According to r²SCAN, the (10-11) Y3CuSnS7 surface (#173) (remark: may be polar) has a surface energy of 0.67 J/m2.

At the r2SCAN+rVV10 level, the (001) Cs2MgCl4 surface (#62) shows a surface energy of 0.17 J/m2.

According to r²SCAN, the (11-1) ScP2O2N3 surface (#14) has a surface energy of 1.40 J/m2.

At the r²SCAN level, the (10-11) hexagonal CrSi2 surface (spin polarisation off) (remark: may be polar) shows a surface energy of 2.34 J/m2.